DFT results

r²SCAN run on CdIn2Se4 [P-42m] finished: computed bandgap energy = 1.35 eV [lab value: band gap 1.55 eV (α, indirect, photoconductivity)]
r²SCAN run on Zr2As3Se [P4mm], selenium-site sulfur, sublattice concentration 1/4 finished: lattice parameter a = 3.800 Å, cell length c = 8.057 Å, average of the 5 shortest interatomic distances from the doping site = 2.798 Å, ΔV_atom/V_atom = -0.820 %